Simulation summary

r2SCAN+rVV10 predicts that AlSb2Se2Cl4 in P-1 has a bulk modulus K of 14 GPa.
r2SCAN+rVV10 gives Ba2MgGe2O7 in P-421m a bulk modulus K of 83 GPa.